DFT results

GFN1-xTB (tight binding) predicts that SnSi7C8 (P3m1) (-1.6% biaxial strain in the (0001) plane) has an energy relative to the unstrained cell of 9.373 meV/atom and a mean in-plane stress, positive in tension of -8.349 GPa.
SevenNet-l3i5 (machine-learned potential) gives GaN7Sc6 (Immm) (+1% biaxial strain in the (001) plane, other dimensions held) an energy relative to the unstrained cell of 3.329 meV/atom and a mean in-plane stress, positive in tension of 4.612 GPa.